First-principles data

When Mg7Hg6MoTe13I (R3) is calculated with r2SCAN+rVV10, the V/N is 34.4 Å³ per atom.
We ran DFT-r2SCAN on a (112)-oriented FeNi6Si surface (P4/mmm) and found that its electron work function is 5.03 eV.